a single Ni adatom on monolayer 1T-PtS2
functional: r²SCAN+rVV10
distance to the nearest S atom (at its lowest site): 2.17 Å
height above the clean surface's outermost atom (at its lowest site): 0.99 Å
Bader charge (at its lowest site): 0.47 e
magnitude of its Hirshfeld spin moment (at its lowest site): 0.00 μB